Calculated properties

compound	case	functional	remark	result
solid phase of Mn(CO)5I	molecular crystal, space group Cmcm, 2 formula units per primitive cell	r2SCAN+rVV10//rev-vdW-DF2	the same calculation in rev-vdW-DF2 missed its lab check on differences between like compounds	magnitude of the static lattice energy (vibrations neglected) 81.6 kJ mol⁻¹; latent heat of sublimation at 298 K 76.8 kJ mol⁻¹
sublimation Ga2(NMe2)4(Me)2(s) → Ga2(NMe2)4(Me)2(g)	type: molecular crystal, space group: P21/c, Z (primitive): 4, model: ordered (actual crystal disordered)	rev-vdW-DF2	this method missed its lab check on differences between like compounds; this functional's sublimation energies depend on the pseudopotentials	magnitude of the static lattice energy (vibrations neglected) 106.7 kJ mol⁻¹; latent heat of sublimation at 298 K 103.2 kJ mol⁻¹; static sublimation energy without molecular relaxation 108.8 kJ mol⁻¹; intramolecular energy change on going from the crystal conformation to the relaxed gas-phase conformation -2.1 kJ mol⁻¹